* clean Si(001)-(2×1), neutral Pb atom on Si's site, A = 2.36 nm² per surface cell: r2SCAN+rVV10 average Pb–host bond length for Pb in the sixth atomic layer 2.58 Å, mean length of the Pb atom's bonds to the host (in the ninth atomic layer) 2.57 Å